trigonal Cs$_3$BaPb$_2$F$_9$ in P-3m1, No. 164 was studied in DFT-r2SCAN, where its energy above hull (E$_{hull}$) equals 40 meV atom⁻¹, its cohesive energy (E$_{coh}$) equals 4.16 eV per atom, its mass per unit volume equals 5.22 g/cc and its formation energy per atom including spin-orbit coupling equals -2.935 eV per atom.